Computed values

Q: What does SCAN give for MgAl2CGe in P3m1, trigonal?
A: The mean density of states in a window of roughly ±0.2 eV centred on EF is 0.136 states/eV per atom.

Task: estimate the DFT (PBE) result for La4Ni3O8 in I4/mmm (-1% biaxial strain in the (001) plane).
Answer: strain component in the direction normal to (001) 0.615 %

Task: estimate the PET-OMAD-S (machine-learned potential) result for Hf3ZrO8 in Amm2, orthorhombic (uniaxial strain ∥ [010]: -0.8%).
Answer: volume per atom 10.9 Å3/atom

Task: estimate the DFT-LDA result for CoIr2 in P-3m1, trigonal (under biaxial strain of +3% in the (0001) plane, other dimensions fixed).
Answer: calculated band gap Eg 0.00 eV